{"formula": "isolated W adatom on W(110) with 0.25 ML of Ag substituted into the surface layer", "xc": "r2SCAN+rVV10", "remark": "the added element's arrangement is assumed", "shortest interatomic distance to W at the equilibrium adsorption site (lowest in energy) [Å]": 2.45, "vertical adatom height in the most favourable adsorption site, referenced to the clean surface's outermost atom [Å]": 1.36, "Bader charge at the preferred adsorption site [e]": -0.13, "absolute value of the Hirshfeld-projected spin moment on the adatom, most stable site [μB]": 0.00}